First-principles data

Lu-doped polar orthorhombic ZrO$_2$ (Pca2₁) with Lu on 6.25% of cation sites and charge-compensating vacancies on 1.56% of O sites, clamped to the polar phase's (001) plane at +2% biaxial strain, in its own lowest orientation, one quasi-random Zr30Lu2O63 cell; LDA (remark: not checked against measurements); total energy difference with respect to the Pca2_1 ferroelectric film -12.7 meV per formula unit